DFT results

Formula, Symmetry, System, Theory, Calculated bandgap energy [eV]
matlockite-type SrFBr, No. 129, -, MN15-L, 5.79
HfZrTiTeSe₅, No. 1, -, HSE06+D3(BJ), 0.19
Rh₂ZnIn, No. 123, -1% biaxial strain in the (110) plane, HSE06, 0.00
cubic double perovskite Sr₂AlNbO₆, -, -, DD-PBE0, 5.15
gamma′-Co₄N, -, -, TASK, 0.00
Cs₂KYCl₆, No. 225, on the lattice of Cs2KScCl6, HSE06, 6.69
BeZnGe₂As₄, No. 82, -, TASK, 1.26
ScCuOSe, P4/nmm, -, HSE06, 2.30